DFT results

Crystal	Space group	System	Functional	Remark	Result
MnO8Rh2Te	P2/m, monoclinic	-	OFR2	doubtful: it includes the strain energy of another functional's geometry	heat of formation -1.16 eV per atom
CrHf2N4Nb	C2/m, monoclinic	-	OFR2	-	mean density of states in a window of roughly ±0.2 eV centred on E_F 0.500 states/eV per atom; largest atomic spin magnetic moment 0.240 μ_B
FeGaAl	I4mm	-	WC	-	heat of formation -0.25 eV per atom
Co2FeNi4Pd	P-4m2, tetragonal	-	LDA	-	theoretical energy gap 0.00 eV
Ca4Se5Zn	R-3m, rhombohedral	-	MACE-MPA-0 (machine-learned potential)	-	average volume per atom 25.1 A^3/atom
Ca2InIr4Si3	P-4m2, tetragonal	-	HSE06	without LO-TO splitting	ω_max(Γ) 466 cm^-1
AsCl6InPb	P312, trigonal	on the lattice of ScInPbCl6	HSE06	-	theoretical min. direct gap 2.939 eV
C5H7N11O6	P-1, triclinic	-	vdW-DF-cx	doubtful	hole effective mass (harmonic mean over directions) 5.334 m_e